sixfold-coordinated site on the α-AlF<sub>3</sub> (01-12) surface, ligand transfer F* + SiCl2(CH3)2 → Cl* + SiFCl(CH3)2, which hands Cl to a top Al atom (originally bonded to 6 F), A = 1.92 nm² per surface cell | r2SCAN+rVV10 (remark: the product has a lower form) | d(Cl–Al) of the new bond in the product 2.36 Å